formula  system  theory  d(Mn–O_phenolic) [Å]  bond length from Mn to the ligand's phenolic OH [Å]  r_min(Mn–O_water) [Å]  d_max(Mn–OH2) [Å]
[Mn(C6H5O2)(H2O)4]+ (solvent: water)  octahedral, sextet, ligand bound by 1 phenolic O and 1 phenolic OH, protonated at coordinated phenolic O; ligand, in any protonation state: catecholate  B3LYP-D4/C-PCM with no outer waters  2.056  2.288  2.209  2.253